DFT results

1. (010) triclinic Ag₈Zn₃Sc₄VF₂₈ surface (P1̄): r2SCAN (remark: perhaps lowered by a distortion) surface energy σ 0.5 J/m2
2. (110) monoclinic CdSiAsP surface (Cc): r2SCAN+rVV10 surface energy σ 0.9 J/m2
3. cubic Sc₄Sb₃ (scandium antimonide) (I4̄3d), (110) surface plane: r2SCAN surface energy σ 1.0 J/m2
4. cubic Sc₃Cu₃Sb₄ (scandium copper antimonide) (I4̄3d), (321) surface plane: r2SCAN (remark: may be polar) surface energy σ 1.0 J/m2